First-principles data

hydroxylated monoclinic ZrO2(-111), with 4.5 bridging OH per nm², tetrakis(dimethylamido)zirconium adsorbed on a full inhibitor layer of bis(dimethylamino)dimethylsilane (bound by SiMe2(NMe2)2 + H* → SiC4H12N* + C2H7N; 2.3 per nm²), 1.33 nm² cell, gas at 10 Pa by transition-state theory on rev-vdW-DF2//r2SCAN+rVV10 (remark: not checked against measurements; the reference layer relaxed to a lower form; with estimated vibrations) => log10 of the equilibrium site occupancy (fraction of sites) by the intact molecule at 250 °C, neglecting reactions -10.7
O at the coincidence-site interface joining Mo(110) to TiN(001), interfacial solute density of one atom per 0.84 nm², 12:10 surface cells in coincidence at 26.2°, TiN side strained by -1.9% and -4.1% by DFT-r2SCAN (remark: not checked against measurements; an idealized interface, with no sites tried inside the TiN) => segregation energy from interstitial solution in bulk molybdenum to the energetically most favourable site (negative if bound) -2.72 eV
gaseous RuCp(CO), name: carbonyl(cyclopentadienyl)ruthenium by ωB97M-V without VV10//ωB97X-D3(BJ) (remark: not checked against measurements) => rotationally averaged electronic polarisability in the static limit 15.6 Å^3
4H-SiC (space group P6$_3$mc), interstitial hydrogen atom neighboring an interstitial hydrogen atom, 4H polytype, charge 0, atom: C with 4 Si at 1.87 to 1.92 Å, 2.0 Å from the defect by HSE06 ΔSCF on r2SCAN geometries (remark: such values missed their lab check) => C 1s binding energy shift with respect to the corresponding site in the pristine bulk 0.07 eV, C 1s XPS chemical shift vs. the mean of all carbon sites in the defect-free crystal 0.05 eV
AlRu (space group Pm$\bar{3}$m), interstitial oxygen atom, most stable position, O coordination: 2 Al + 4 Ru by DFT-r2SCAN => QTAIM atomic charge q(O) -1.42 e, V$_{Bader}$(O) 8.7 Å^3
orthorhombic Pca2_1 HfO$_2$ with La and Sc on 6.25% and 6.25% of the cation sites and compensating V_O on 3.12% of the O sites, fully relaxed Hf$_{28}$La$_2$Sc$_2$O$_{62}$ supercell, one special quasi-random structure by r2SCAN+rVV10 (remark: not checked against measurements) => direction-averaged optical permittivity 4.70
bare Mo(110), N atom (in C8H24N4Ta; bonded to 2 C and Ta) of the adsorbed product of the step Ta(NMe2)5 → Ta(NMe2)4* + NMe2*, coverage 0.89 per nm² by RPBE ΔSCF on r2SCAN+rVV10 geometries (remark: its lab check passed, but had no case like this; the product may have lower forms; the hole is probably overscreened in this small cell; a charge-transfer final state, so the main line may lie higher) => nitrogen 1s electron binding energy below the Fermi level after calibration against a single experimental peak 398.59 eV
beta-Si3N4 (space group P63/m), O on N's site, 2c (on the threefold axis) N site, charge -1, no free-carrier scattering, 1e20 defects/cm³, 300 K, relaxation-time approximation by r2SCAN + T-matrix and Boltzmann transport (remark: this method missed its lab check on dopants that give free carriers; the defect's scattering is probably a little low; this method makes the pure crystal's conductivity far too high) => frequency below which phonons carry 50% of the heat 3.5 THz, phonon mean-free-path threshold below which 50% of heat conduction occurs 430 nm